Calculated properties

Task: estimate the r2SCAN+SOC result for $\mathrm{Ga_{Ru}}^{0}$ (6-fold site) in Y$_3$Ru$_3$Ga$_8$ (C2/m) (simulation box of 28 atoms).
Answer: D(E) averaged from about 0.4 eV below to about 0.4 eV above E$_F$ 0.465 states/eV per atom

Q: What does HSE06+D3(BJ) give for TiMo3S5Se3 (P3m1)?
A: The D(E) averaged from about 0.4 eV below to about 0.4 eV above E$_F$ is 0.059 states/eV per atom.

Task: estimate the hybrid DFT (HSE06) result for $\mathrm{V_{Pd}}^{0}$ (9-fold site) in SrPd$_2$Bi$_2$ (P-1) (simulation box of 30 atoms).
Answer: D(E) averaged from about 0.4 eV below to about 0.4 eV above E$_F$ 0.412 states/eV per atom

Task: estimate the hybrid DFT (HSE06) result for $\mathrm{Li_{Pt}}$ in L1₁-ordered PtCu (1 out of 16).
Answer: D(E) averaged from about 0.4 eV below to about 0.4 eV above E$_F$ 0.348 states/eV per atom

Task: estimate the r2SCAN+rVV10 result for MoCr$_2$ (P6$_3$/mmc).
Answer: D(E) averaged from about 0.4 eV below to about 0.4 eV above E$_F$ 1.240 states/eV per atom

Q: What does r2SCAN+rVV10 give for $\mathrm{Sn_{Pt}}^{0}$ in ScPtNiSn (F-43m) (simulation box of 32 atoms)?
A: The D(E) averaged from about 0.4 eV below to about 0.4 eV above E$_F$ is 0.476 states/eV per atom.

Task: estimate the hybrid DFT (HSE06) result for $\mathrm{V_{Co}}^{0}$ (site 1 of 2) in IrCo$_6$Pt (P-6m2) (simulation box of 24 atoms).
Answer: D(E) averaged from about 0.4 eV below to about 0.4 eV above E$_F$ 0.329 states/eV per atom, spin polarisation near the Fermi level -38.24 % and highest spin moment of any atom 2.244 μB

Q: What does DFT-LDA give for $\mathrm{Sn_{Si}}$ in Sc$_3$PdAl$_3$Si$_2$ (P31m) (1 out of 6) (remark: doubtful: the average over energy may be far from the value at the Fermi level itself, and can even change the other way)?
A: The D(E) averaged from about 0.4 eV below to about 0.4 eV above E$_F$ is 0.439 states/eV per atom.

Q: What does optB86b-vdW give for AlB2-type magnesium diboride (P6/mmm)?
A: The D(E) averaged from about 0.4 eV below to about 0.4 eV above E$_F$ is 0.218 states/eV per atom.

Q: What does DFT-LDA give for VFeCoGa (F-43m)?
A: The D(E) averaged from about 0.4 eV below to about 0.4 eV above E$_F$ is 1.009 states/eV per atom, the spin polarisation near the Fermi level is 30.48 % and the highest spin moment of any atom is 0.523 μB.

Q: What does vdW-DF-C09 give for ordered NbSe$_{0.25}$S$_{2.75}$ (Pm)?
A: The D(E) averaged from about 0.4 eV below to about 0.4 eV above E$_F$ is 0.250 states/eV per atom.

Task: estimate the hybrid DFT (HSE06) result for Fe2Co5Ge (Pbam).
Answer: D(E) averaged from about 0.4 eV below to about 0.4 eV above E$_F$ 0.329 states/eV per atom, spin polarisation near the Fermi level -33.77 % and highest spin moment of any atom 3.296 μB

Task: estimate the r2SCAN+D3(BJ) result for $\mathrm{Ge_{Ta}}$ (13-fold site) in Ta$_2$Se (P4/nmm) (25% Ge doping).
Answer: D(E) averaged from about 0.4 eV below to about 0.4 eV above E$_F$ 0.476 states/eV per atom

Task: estimate the DFT (r2SCAN) result for copper thiophosphate (P-43m).
Answer: D(E) averaged from about 0.4 eV below to about 0.4 eV above E$_F$ 0.164 states/eV per atom

Q: What does hybrid DFT (HSE06) give for Re substituting for Pd in Pd (Fm-3m) (12.5% Re)?
A: The D(E) averaged from about 0.4 eV below to about 0.4 eV above E$_F$ is 0.738 states/eV per atom, the spin polarisation near the Fermi level is 13.15 % and the highest spin moment of any atom is 1.826 μB.

Q: What does r2SCAN+rVV10 give for $\mathrm{Li_{Ir}}^{0}$ in LiIrF$_6$ (R-3) (simulation box of 32 atoms)?
A: The D(E) averaged from about 0.4 eV below to about 0.4 eV above E$_F$ is 0.226 states/eV per atom, the spin polarisation near the Fermi level is -95.47 %, the M$_{tot}$ per cell is 4 μB and the highest spin moment of any atom is 1.150 μB.